Calculated properties

formula	symmetry	theory	V<sub>zz</sub>(Rh) [×10²¹ V/m²]	(V<sub>xx</sub> − V<sub>yy</sub>)/V<sub>zz</sub> at the Rh site	V<sub>zz</sub>(In) [×10²¹ V/m²]	(V<sub>xx</sub> − V<sub>yy</sub>)/V<sub>zz</sub> at the In site	absolute value of eQV_zz/h at the indium nucleus [MHz]	position of the highest-frequency peak in the indium NQR spectrum [MHz]
intermetallic La<sub>6</sub>Rh<sub>2</sub>In	C2/m	r²SCAN	16.6	0.33	-2.08	0.57	38.9	6.31